Pd2CuIn in P4/mmm by DFT-LDA → density of states within about 0.2 eV of the Fermi level 0.200 states/eV per atom, mean Fermi velocity 6.468 10⁵ m/s
B₃AlP₃As in Pmm2, no. 25 by PET-OMat-S (machine-learned potential) → bulk modulus 120 GPa
NpNa₅O₆ in C2/m, no. 12, +2.25% biaxial strain parallel to (100), zero out-of-plane strain by DD-RSH-CAM → calculated smallest direct gap 5.659 eV
Cs2ScAlF4Cl4 in I4/mmm by r2SCAN meta-GGA → formation energy -3.0 eV per atom
La4FeCuCo2Ge8 in Cm, at 2.5 GPa by DFT-LDA → density of states within about 0.4 eV of the Fermi level 0.582 states/eV per atom
AuNi₂Fe in R-3m, no. 166, under biaxial strain of -0.75% in the (0001) plane by GGA-PBEsol → magnetic moment 1.0 μB per atom
C₆H₆In₂F₂O₄ in P-1, no. 2 by HSE06+D3 (remark: doubtful) → hole mass (harmonic mean over directions) 4.245 m_e
MgPb4Zn2Te7 in Imm2 by MACE-MPA-0 (machine-learned potential) → volume 41 Å³ per atom